Q: What does MS2 give for C5Ge2Si5 in Cm, #8 (remark: doubtful: it includes the strain energy of another functional's geometry)?
A: The ΔH_f is 0.62 eV per atom.